r2SCAN+rVV10 run on clean Si(001)-2×1, gain peak (mostly the symmetric Ge-H stretch of GeH2 bonded to Ge) in the infrared difference spectrum (after less before, reacting groups only, field normal to the surface, 20 cm-1 line width) of the step Ge2H6(g) → Ge2H5* + H* (at neighbouring atoms of two dimers in one row (bare Si and bare Si)), 2.4 nm² cell (remark: the product may have lower forms) finished: harmonic wavenumber = 2137 cm^-1
r2SCAN run on alpha-quartz SiO2 (P3221), C on O's site next to C on Si's site, charge +2, C1 symmetry, local vibrational mode: the highest of 4 (remark: its lab check passed, but had no case like this) finished: harmonic wavenumber = 1623 cm^-1, harmonic vibrational frequency with carbon-13 substituted for both of the defect's carbon-12 atoms = 1581 cm^-1